Simulation summary

PBEsol predicts that tetragonal yttrium scandium nitride YSc2N3 (P4/mmm) has a lowest ω_opt(Γ) (< 0 if imaginary) of -125.3 cm⁻¹.